DFT results

[PBEsol] hexagonal Zr2P2S [No. 194]: formation energy = -0.9 eV/atom
[vdW-DF2] tetragonal Sr2TiNbO6 [No. 87] (remark: doubtful: it includes the strain energy of another functional's geometry): formation energy = -3.4 eV/atom
[LAK] TiNbB4 [P6/mmm]: formation energy = -0.9 eV/atom
[PBEsol] monoclinic ZrV2IrSi4 [No. 6]: formation energy = -0.5 eV/atom
[SevenNet-0+D3(BJ) (machine-learned potential)] orthorhombic CdZn5O6 [No. 38]: formation energy = -1.1 eV/atom
[MS2] trigonal Ti2Se [No. 164] (remark: doubtful: it includes the strain energy of another functional's geometry): formation energy = -0.7 eV/atom
[PET-OMAD-S+D3(BJ) (machine-learned potential)] orthorhombic Cs2Au2I3Cl3 [No. 42]: formation energy = -1.1 eV/atom
[LDA] trigonal Sn4SiGe3 [No. 156]: formation energy = 0.1 eV/atom
[PBE+D3(BJ)] CaCdGe [P-62m]: formation energy = -0.5 eV/atom
[r2SCAN] orthorhombic HfSnTe4 [No. 74]: formation energy = -0.5 eV/atom
[r2SCAN+D3(BJ)-ATM] tetragonal CdHg3Te4 [No. 115]: formation energy = -0.3 eV/atom
[r2SCAN] spinel Ni3S4 (remark: doubtful: it includes the strain energy of another functional's geometry): formation energy = -0.5 eV/atom; vs experiment: formation enthalpy -301.2 kJ/mol (298 K)
[PBE] orthorhombic SnSi3C2Ge2 [No. 38] (remark: doubtful: it includes the strain energy of another functional's geometry): formation energy = 0.4 eV/atom
[MACE-MPA-0 (machine-learned potential)] trigonal Mg2SnO3 [No. 164]: formation energy = -2.1 eV/atom
[PBEsol] trigonal Ta2Nb3VN6 [No. 156], P3m1 order with 5% unlike pairs: formation energy = -1.3 eV/atom
[MACE-MPA-0 (machine-learned potential)] Nb2ReS6, sheet: formation energy = -0.9 eV/atom